When the reaction N-H* + TaCl5 → N-TaCl4* + HCl on a-Si₃N₄ with an areal density of 4.3 per nm² for NH₂ and 4.3 per nm² for NH (supercell area 1.16 nm², p_gas = 10 Pa) is calculated with transition-state theory on rev-vdW-DF2//r2SCAN+rVV10 (remark: this method missed its lab check on sticking probabilities; its edge-sharing tetrahedra may be unusually reactive; one patch of a glass that a learned potential made; the slab has a lower form), the log10 of the reaction probability per surface collision at 250 °C is 0.0.